Simulation summary

r2SCAN+SOC run on MoInMnF6 [P-31c, No. 163] finished: orbital moments (spins along c, Mn) = 0.002 μB, orbital moments (spins along [1 −1 0], Mn) = 0.002 μB
HSE06 run on 3R-WS2, vacancy on the S sublattice, at (0, 0, 0.42), Wyckoff 3a finished: transition level above valence band (0/-1) = 1.05 eV, transition level below conduction band (0/-1) = 0.55 eV
r2SCAN+U run on EuSi6 [Cmcm, No. 63] finished: Curie Weiss temperature = 13 K
DD-RSH-CAM run on GaSr2BaO4F [I4/mcm, No. 140], vanadium atom occupying a Ga lattice site finished: transition level below conduction band (0/-1) = 1.14 eV